Simulation summary

| formula | functional | remark | result |
|---|---|---|---|
| Cr in contact with a-HfO2 | r2SCAN | a learned potential made the glass; this method failed a lab check: effective work function on HfO₂ | effective work function 3.878 eV |
| crystalline Ta3Ni on amorphous HfSiO4 with 2 O/nm² between them | r2SCAN | a learned potential made the glass; this method failed its lab check | effective work function 4.305 eV |
| NbOs in contact with a-Al2O3 | r2SCAN | a learned potential made the glass; this method failed a lab check: effective work function on HfO₂ | effective work function 4.319 eV |
| largely disordered HfSr in contact with a-ZrO2 | r2SCAN | a learned potential made the glass; this method failed its lab check | effective work function 3.271 eV |
| crystalline TaAlN2 in contact with a-HfO2 | r2SCAN | a learned potential made the glass; this method failed its lab check | effective work function 3.917 eV |
| largely disordered Ir3Tl in contact with a-HfSiO4 | r2SCAN | a learned potential made the glass; this method failed its lab check | effective work function 4.746 eV |
| largely disordered Ca3Zn in contact with a-HfSiO4 | r2SCAN | a learned potential made the glass; this method failed its lab check | effective work function 3.550 eV |
| crystalline HfW in contact with a-ZrO2 | r2SCAN | a learned potential made the glass; this method failed its lab check | effective work function 3.775 eV |
| NbW in contact with a-ZrO2 | r2SCAN | a learned potential made the glass; this method failed a lab check: effective work function on HfO₂ | effective work function 4.028 eV |
| crystalline Ta3Mo in contact with a-Al2O3, with 7 interfacial O atoms per nm² | r2SCAN | a learned potential made the glass; this method failed its lab check | effective work function 4.279 eV |
| In3Pd in contact with a-ZrO2 | r2SCAN | a learned potential made the glass; this method failed a lab check: effective work function on HfO₂ | effective work function 4.070 eV |
| crystalline Mo3TiN4 in contact with a-Al2O3, with 4.5 interfacial O atoms per nm² | r2SCAN | a learned potential made the glass; this method failed its lab check | effective work function 5.135 eV |
| Bi3W in contact with a-SiO2 | r2SCAN | a learned potential made the glass | effective work function 4.077 eV; vacuum WF of the gate electrode with the dielectric removed 4.041 eV; unrelaxed work of separation 0.087 J/m2 |
| Pd3Hf in contact with a-SiO2 | r2SCAN | a learned potential made the glass | effective work function 4.142 eV; vacuum WF of the gate electrode with the dielectric removed 4.365 eV; unrelaxed work of separation 0.563 J/m2 |
| largely disordered BeTa in contact with a-HfSiO4, with 2 interfacial O atoms per nm² | r2SCAN | a learned potential made the glass; this method failed its lab check | effective work function 3.887 eV |
| crystalline Mo3HfN4 on amorphous HfO2 with 7 O/nm² between them | r2SCAN | a learned potential made the glass; this method failed its lab check | effective work function 5.326 eV |